tetragonal K2MgBr4 [I4/mmm] was studied in r²SCAN, where its formation energy equals -1.85 eV per atom.
La2Rh3Si5 [Ibam] was studied in r²SCAN, where its formation energy equals -1.00 eV per atom.